Simulation summary

* clean W(110), reaction SiH3(NSi2H6) → SiH2(NSi2H6)* + H* at a full inhibitor layer of butanethiol (bound by BuSH → C4H9S* + ½ H2; 6.1 per nm²), less one molecule per cell,, 1.48 nm² supercell, gas pressure 10 Pa: transition-state theory on rev-vdW-DF2//r2SCAN+rVV10 (remark: not checked against measurements; from a constrained structure, not a true saddle; its electronic state is in doubt; other bonds change too; the reference layer relaxed to a lower form; the top may be a constrained point on the way into the layer; with estimated vibrations) Arrhenius activation energy of the reaction from the adsorbed state at 250 °C 0.47 eV, log10 k_fwd (k_fwd in s⁻¹, adsorbed reactant) at 250 °C 7.5
* amorphous Si3N4 with 4.3 NH2 and 4.3 NH per nm², tris(acetylacetonato)iridium adsorbed, 2.33 nm² cell: transition-state theory on rev-vdW-DF2//r2SCAN+rVV10 (remark: not checked against measurements; one patch of a glass that a learned potential made; the slab has a lower form) molecular desorption activation energy from the local Arrhenius slope at 250 °C 0.78 eV, decadic logarithm of the molecular desorption rate constant in s⁻¹ at 150 °C 9.9, decadic logarithm of the molecular desorption rate constant in s⁻¹ at 250 °C 11.7, decadic logarithm of the molecular desorption rate constant in s⁻¹ at 350 °C 12.9
* Si(100)-2×1 fully covered by H–Si–Si–OH dimers with the same orientation along the row, reaction O-H* + Ru(dmbd)(CO)3 → O-Ru(CO)3(dmbd·H)* (Ru(dmbd)(CO)3 = tricarbonyl(2,3-dimethylbutadiene)ruthenium), lateral cell area: 1.18 nm²: rev-vdW-DF2//r2SCAN+rVV10 (remark: r2SCAN+rVV10 missed its lab check on barriers; the saddle may be that of another motion) activation barrier relative to the adsorbed state 1.36 eV, transition-state energy referenced to the reactants at infinite separation 0.73 eV
* OH-terminated amorphous SiO₂ (4.1 OH nm⁻²), reaction O-H* + MoO2Cl2 → O-MoO2Cl* + HCl at a full inhibitor layer of benzoic acid (bound by PhCOOH + OH* → C7H5O2* + H2O; 3.4 per nm²), lateral cell area: 1.45 nm²: HSE06-D3(BJ)//r2SCAN+rVV10 (remark: not checked against measurements; one patch of a glass that a learned potential made; the slab has a lower form) transition-state energy referenced to the reactants at infinite separation 1.17 eV, activation barrier relative to the adsorbed state 1.74 eV, final-state energy with products adsorbed, relative to reactants at infinite separation 1.07 eV, E(separated products) − E(separated reactants) 0.68 eV
* hydroxylated (1̄11) surface of monoclinic ZrO₂, with 4.5 bridging OH groups per nm², reaction O-H* + HfCp2Cl2 → O-Hf(C5H5)Cl2* + CpH (HfCp2Cl2 = dichlorobis(cyclopentadienyl)hafnium), 1.33 nm² supercell, gas pressure 10 Pa: transition-state theory on optB88-vdW//r2SCAN+rVV10 (remark: r2SCAN+rVV10 missed its lab check on sticking probabilities; a higher saddle may lie on the way; a lower path may exist; includes a rearrangement of the surface; other bonds change too) Arrhenius activation energy of the reaction from the adsorbed state at 250 °C 0.97 eV, log10 k_fwd (k_fwd in s⁻¹, adsorbed reactant) at 250 °C 4.3
* amorphous HfO2 with 6.7 OH per nm², reaction O-H* + MoCl5 → O-MoCl4* + HCl at a full inhibitor layer of acetylacetone (enol) (bound by Hacac + OH* → C5H7O2* + H2O; 3.3 per nm²), 1.19 nm² cell: r2SCAN+rVV10 (remark: not checked against measurements; an electron may have moved between the precursor and the surface; from a constrained structure, not a true saddle; one patch of a glass that a learned potential made; the adsorbed precursor is ionized, so this holds only at about one per cell) activation barrier relative to the adsorbed state 0.98 eV
* clean (100) surface of TiN, reaction [C5H4N]* + Mo(CO)6 → [C5H4N]Mo(CO)5* + CO at a full inhibitor layer of pyridine (bound by pyridine → C5H4N* + ½ H2; 4.5 per nm²), less one molecule per cell,, 1.78 nm² supercell, gas pressure 10 Pa: transition-state theory on r2SCAN+rVV10 (remark: not checked against measurements; from a constrained structure, not a true saddle; its electronic state is in doubt; with estimated vibrations) log10 of the forward prefactor in s⁻¹ at 250 °C, with the adsorbed state as the initial state 10.6, log10 k_fwd (k_fwd in s⁻¹, adsorbed reactant) at 250 °C -27.7
* amorphous Ta2O5 with 4.7 OH per nm², MoCl5 adsorbed on a full inhibitor layer of butanethiol (bound by BuSH + OH* → C4H9S* + H2O; 3.1 per nm²), less one molecule per cell,, 1.27 nm² cell: transition-state theory on HSE06-D3(BJ)//r2SCAN+rVV10 (remark: not checked against measurements; one patch of a glass that a learned potential made; the slab has a lower form; with estimated vibrations) molecular desorption activation energy from the local Arrhenius slope at 400 °C 1.47 eV, decadic logarithm of the molecular desorption rate constant in s⁻¹ at 250 °C 3.1, decadic logarithm of the molecular desorption rate constant in s⁻¹ at 400 °C 6.3, decadic logarithm of the molecular desorption rate constant in s⁻¹ at 550 °C 8.3
* p(2×2) asymmetric-dimer structure of clean Ge(100), Si2H6 adsorbed, lateral cell area: 1.28 nm²: transition-state theory on optB88-vdW//r2SCAN+rVV10 (remark: not checked against measurements) molecular desorption activation energy from the local Arrhenius slope at 250 °C 0.47 eV, decadic logarithm of the molecular desorption rate constant in s⁻¹ at 150 °C 9.9, decadic logarithm of the molecular desorption rate constant in s⁻¹ at 250 °C 11.0, decadic logarithm of the molecular desorption rate constant in s⁻¹ at 350 °C 11.7, decadic logarithm of the molecular desorption rate constant in s⁻¹ at 450 °C 12.2
* clean Pt(111), reaction C2H3O2* → C2H2O + HO* at a full inhibitor layer of acetic acid (bound by AcOH → C2H3O2* + ½ H2; 7.2 per nm²), lateral cell area: 1.67 nm²: rev-vdW-DF2//r2SCAN+rVV10 (remark: r2SCAN+rVV10 missed its lab check on layers' densities and losses; a higher saddle may lie on the way; the saddle may be that of another motion) energy barrier 3.31 eV
* disordered RuO₂/Ru(0001) with 3.8 OH nm⁻², a stand-in for ruthenium's native oxide, reaction C2H3O2* → CH3* + CO2 at a full inhibitor layer of acetic acid (bound by AcOH + OH* → C2H3O2* + H2O; 3.8 per nm²), lateral cell area: 1.57 nm²: transition-state theory on optB88-vdW//r2SCAN+rVV10 (remark: r2SCAN+rVV10 missed its lab check on layers' densities and losses; its electronic state is in doubt; one patch of a glass that a learned potential made) Arrhenius activation energy for desorption of the gaseous product at 250 °C 0.57 eV, log10(k_des/s⁻¹) of the gaseous product at 250 °C 9.8
* amorphous TiO2 with 4.1 OH per nm², carrying the product of O-H* + Mo(PhEt)2 → O-Mo(PhEt)(PhEt·H)*, reaction Mo(PhEt)(PhEt·H)* + H2 → MoH(PhEt)(PhEt·H)* + H* (with that H on an atom that held the fragment), 1.46 nm² cell, gas at 10 Pa: transition-state theory on HSE06-D3(BJ)//r2SCAN+rVV10 (remark: not checked against measurements; a by-product's leaving isn't counted; a lower path may exist; a product has no bond to the surface, and might desorb; one patch of a glass that a learned potential made; other bonds change too; the precursor's own reaction is doubtful; the product can fall back, so it assumes a further step that takes 1 s; with estimated vibrations) log10(r_net / s⁻¹) per site at 150 °C, competing reactions neglected -11.0, log10(r_net / s⁻¹) per site at 250 °C, competing reactions neglected -9.4, log10(r_net / s⁻¹) per site at 350 °C, competing reactions neglected -9.6, log10(r_net / s⁻¹) per site at 450 °C, competing reactions neglected -9.7
* bare β-Mo2N(001), reaction SiMe3(NMe2) → SiMe3* + NMe2* (SiMe3(NMe2) = (dimethylamino)trimethylsilane), lateral cell area: 1.44 nm²: r2SCAN+rVV10 (remark: not checked against measurements; r2SCAN+rVV10's magnetism here may be an artefact; the path was followed in a higher electronic state; the slab has a lower form) final-state energy with products adsorbed, relative to reactants at infinite separation -1.58 eV
* clean Mo(110), reaction MoO2Cl2 → MoOCl2* + O* at a full inhibitor layer of octylphosphonic acid (bound by OctPO3H2 → PC8H18O3* + ½ H2; 5.9 per nm²), lateral cell area: 1.54 nm²: rev-vdW-DF2//r2SCAN+rVV10 (remark: not checked against measurements; a structure isn't fully relaxed; from a constrained structure, not a true saddle; the inhibitors move aside, over an unknown barrier) transition-state energy referenced to the reactants at infinite separation 3.78 eV, activation barrier relative to the adsorbed state 4.30 eV, ETS(inhibited) − ETS(uninhibited), each at its best site 8.42 eV
* amorphous MoO3 with 4.1 OH per nm² (a model of molybdenum's native oxide), carrying the product of Ru(PhEt)(Et-chd) → Ru(PhEt)* + Et-chd, reaction Ru(PhEt)* + H2 → RuH(PhEt)* + H* (with that H on an atom that held the fragment), lateral cell area: 1.46 nm²: rev-vdW-DF2//r2SCAN+rVV10 (remark: not checked against measurements; a lower path may exist; from a constrained structure, not a true saddle; one patch of a glass that a learned potential made; the precursor's own reaction is doubtful) transition-state energy referenced to the reactants at infinite separation 0.96 eV
* H-terminated Ru(0001) with one H atom in every fcc hollow, reaction Hf(MeCp)2Me(OMe) → C14H19HfO* + H* (by C-H scission; Hf(MeCp)2Me(OMe) = methoxo(methyl)bis(methylcyclopentadienyl)hafnium), 1.01 nm² supercell, gas pressure 10 Pa: transition-state theory on optB88-vdW//r2SCAN+rVV10 (remark: r2SCAN+rVV10 missed its lab check on sticking probabilities; another reaction may be faster) log10 of the rate constant of the reverse reaction in s⁻¹ at 250 °C 10.2, decadic logarithm of the reaction probability per incident molecule at 250 °C -12.4
* bare Cu(111), (1-ethyl-1,4-cyclohexadiene)(ethylbenzene)ruthenium adsorbed, 1.48 nm² cell: r2SCAN+rVV10 adsorption energy of the intact molecule, negative when bound -1.29 eV
* Co(0001) bearing a full H adlayer in fcc hollows versus amorphous SiO₂ with 4.1 OH per nm², initial uptake of tricarbonyl(trimethylenemethane)ruthenium with no inhibitor, under 10 Pa of precursor: transition-state theory on rev-vdW-DF2//r2SCAN+rVV10 (no better than guessing on published processes) (remark: this method missed its lab check on sticking probabilities; first steps on ideal surfaces, not a film's selectivity; one patch of a glass that a learned potential made; the limits are for a further step that takes 1 s or no time; the reference surface relaxed to a lower form; the slab has a lower form; this approach missed its lab check on selectivity; uptake on H-covered Co may be too low) lower limit of log10 of the uptake rate on H-covered Co over that on SiO₂ at 250 °C -15.5, lower limit of log10 of the uptake rate on H-covered Co over that on SiO₂ at 350 °C -13.4, upper limit of the log₁₀ uptake-rate ratio, H-covered Co to SiO₂, at 250 °C -13.1, upper limit of the log₁₀ uptake-rate ratio, H-covered Co to SiO₂, at 350 °C -9.4
* W native oxide, modeled as a-WO₃ with 4.1 OH/nm², reaction MoCl5 → MoCl4* + Cl* at a full inhibitor layer of trimethoxy(propyl)silane (bound by Si(nPr)(OMe)3 + H* → SiC5H13O2* + CH4O; 2.0 per nm²), lateral cell area: 1.46 nm²: optB88-vdW//r2SCAN+rVV10 (remark: not checked against measurements; one patch of a glass that a learned potential made) final-state energy with products adsorbed, relative to reactants at infinite separation -0.58 eV
* bare NiAl(110), reaction Hf(MeCp)2Me(OMe) → Hf(MeCp)2(OMe)* + Me* (Hf(MeCp)2Me(OMe) = methoxo(methyl)bis(methylcyclopentadienyl)hafnium), 0.92 nm² cell: RPBE//r2SCAN+rVV10 (remark: r2SCAN+rVV10 missed its lab check on barriers) activation barrier relative to the adsorbed state 1.50 eV, transition-state energy referenced to the reactants at infinite separation 2.09 eV
* clean Rh(111), reaction Hf(NMe2)4 → Hf(NMe2)3* + NMe2* (Hf(NMe2)4 = tetrakis(dimethylamido)hafnium) at a full inhibitor layer of (dimethylamino)trimethylsilane (bound by SiMe3(NMe2) → SiC5H14N* + ½ H2; 2.0 per nm²), 0.99 nm² supercell, gas pressure 10 Pa: transition-state theory on rev-vdW-DF2//r2SCAN+rVV10 (remark: not checked against measurements; a surface atom is drawn up, over an unknown barrier; from a constrained structure, not a true saddle; its electronic state is in doubt; r2SCAN+rVV10's magnetism here may be an artefact; with estimated vibrations) log10 k_fwd (k_fwd in s⁻¹, adsorbed reactant) at 250 °C -29.1
* OH-terminated amorphous Al₂O₃ (7.2 OH nm⁻²), reaction MoCl5 → MoCl4* + Cl* at a full inhibitor layer of trimethoxy(phenyl)silane (bound by SiPh(OMe)3 + H* → SiC8H11O2* + CH4O; 1.8 per nm²), 1.11 nm² supercell, gas pressure 10 Pa: transition-state theory on optB88-vdW//r2SCAN+rVV10 (remark: not checked against measurements; from a constrained structure, not a true saddle; in the adsorbed product the ligand only bridges to the surface; no saddle was found; one patch of a glass that a learned potential made; the product can fall back, so it assumes a further step that takes 1 s; the slab has a lower form; with estimated vibrations) log10(r_net / s⁻¹) per site at 250 °C, competing reactions neglected -3.7, log10(r_net / s⁻¹) per site at 400 °C, competing reactions neglected -6.0, log10(r_net / s⁻¹) per site at 550 °C, competing reactions neglected -7.4
* clean Ir(111), reaction [C5H14NSi]* + Hf(NMe2)4 → NMe2* + [C5H14NSi]Hf(NMe2)3* (Hf(NMe2)4 = tetrakis(dimethylamido)hafnium) at a full inhibitor layer of (dimethylamino)trimethylsilane (bound by SiMe3(NMe2) → SiC5H14N* + ½ H2; 1.9 per nm²), 1.59 nm² supercell, gas pressure 10 Pa: transition-state theory on r2SCAN+rVV10 (remark: not checked against measurements; with estimated vibrations) log10 of the forward prefactor in s⁻¹ at 250 °C, with the adsorbed state as the initial state 7.7, log10 k_fwd (k_fwd in s⁻¹, adsorbed reactant) at 250 °C -11.4